Calculated properties

RbBaLuSeO₆ (F4̄3m, cubic) / r2SCAN meta-GGA / density 7.18 g/cm³ / energy above competing phases 166 meV/atom / cohesive energy 4.86 eV/atom
BaSrZrO4 (Cmme) / r2SCAN meta-GGA / volume 16.2 Å³/atom
La₂FeVO₆ (C2/m, monoclinic) / r2SCAN+U / volume 12.2 Å³/atom
Co₈BeAl₅ (Cmmm, orthorhombic) / r2SCAN meta-GGA (remark: the magnetic order is undecided) / largest atomic moment 1.70 μB / magnetisation 0.00 T / size of the spin polarisation at Fermi level 0.00 % / lead of parallel spins over the best other order -3.6 meV per magnetic atom
CuCoScF₇ (P2₁/c, monoclinic) / r2SCAN+U / density 4.08 g/cm³ / energy above competing phases 65 meV/atom
GaSi₂Sb (P4̄2₁m, tetragonal) / r2SCAN+rVV10 / theoretical band gap 0.00 eV
ScHf(CN₂)₂N (P1̄, triclinic) / r2SCAN+rVV10 / density 4.41 g/cm³ / energy above competing phases 56 meV/atom / cohesive energy 6.60 eV/atom
BiInWSe5 (P-1) / r2SCAN+rVV10 / density 7.45 g/cm³ / energy above competing phases 40 meV/atom / cohesive energy 3.93 eV/atom
Y₂MoO₅ (P4/m, tetragonal) / HSE06 hybrid DFT / theoretical least direct gap 1.54 eV
LiMgTi3VN6 (C2) / r2SCAN meta-GGA / bulk modulus 219 GPa
Ga₂TeF₄ (P2₁/m, monoclinic) / r2SCAN+rVV10 / volume 19.9 Å³/atom
LaFe5P3 (Pnma), (001) surface / r2SCAN meta-GGA / surface energy 1.34 J/m2
InNb3O6 (Cmcm) / r2SCAN meta-GGA / volume 15.9 Å³/atom
SrZn₂AsP (P2₁/m, monoclinic) / r2SCAN meta-GGA / density 5.03 g/cm³ / energy above competing phases 3 meV/atom / cohesive energy 3.02 eV/atom
Th₃IrH₄O₄ (Amm2, orthorhombic) / r2SCAN+rVV10 / energy above competing phases 29 meV/atom / states at Fermi level 0.24 per eV per atom
Mg₂Al₂C₂S (R3̄m, rhombohedral) / diffusion Monte Carlo on cohesion (with LDA's fixed nodes) / cohesive energy by diffusion Monte Carlo 4.62 eV per atom
B₂SF₄ (C2, monoclinic) / r2SCAN+rVV10 / density 2.03 g/cm³ / energy above competing phases 42 meV/atom / cohesive energy 5.12 eV/atom
La₂TiWS₆ (P1̄, triclinic), spin-unpolarized / r2SCAN+rVV10 / theoretical band gap 0.00 eV
HfFeCoH₃ (C2, monoclinic) / GGA-PBEsol / shear modulus 61 GPa / Young's modulus 163 GPa
Be₇B₂C₃ (R3m, rhombohedral) / r2SCAN meta-GGA / theoretical band gap 0.72 eV
Sn₃SiO₅ (Pnma, orthorhombic) / r2SCAN+rVV10 / magnetic moment 0.00 μB/atom
MnNiAs (P4/nmm, tetragonal) / r2SCAN meta-GGA / formation energy -0.41 eV/atom
Ba₂As (I4/mmm, tetragonal), (110) face / r2SCAN+rVV10 / work function 2.11 eV
SrGe4 (P21/m) / r2SCAN+rVV10 / density 5.03 g/cm³ / energy above competing phases 98 meV/atom / cohesive energy 3.90 eV/atom